Calculated properties

DD-RSH-CAM predicts that a bismuth-for-selenium substitution in zincblende zinc selenide (#216) (remark: spin-orbit coupling matters here, and is left out; this method missed its lab check) has a transition level (+3/+1) above E$_v$ of 0.36 eV, a transition level (+3/+1) below E$_c$ of 2.72 eV, a donor level (+1/0) above E$_v$ of 1.02 eV, a donor level (+1/0) below E$_c$ of 2.06 eV, an acceptor level (0/−1) above E$_v$ of 1.60 eV and an acceptor level (0/−1) below E$_c$ of 1.48 eV.

HISS predicts that a pair made of a sulfur-for-oxygen substitution and an interstitial hydrogen atom in monoclinic gallium oxide (on O bonded to 3 Ga at 1.91 Å on average, magnetization 0 μB per cell at charge +3 and 1 μB per cell at charge +2) (remark: one charge is never the lowest (negative U); the pair isn't bound at some charges; this method missed its lab check) has a triple donor level (+3/+2) above E$_v$ of 2.52 eV and a triple donor level (+3/+2) below E$_c$ of 2.87 eV.

DFT (r2SCAN) predicts that Mg on Si's site next to Si on N's site in β-Si3N4 (P63/m) (on the N site with 3 Si neighbours at a mean 1.73 Å, net spin 0 μB at charge +1 and 1 μB at charge 0) (remark: this method missed its lab check) has a donor level (+1/0) above E$_v$ of 2.40 eV and a donor level (+1/0) below E$_c$ of 2.59 eV.

DD-RSH-CAM predicts that an interstitial manganese atom in monoclinic arsenic triselenide (remark: a lower state may be missing; less sure for a partly filled d or f shell; this method missed its lab check) has a transition level (+2/0) above E$_v$ of 1.57 eV and a transition level (+2/0) below E$_c$ of 0.58 eV.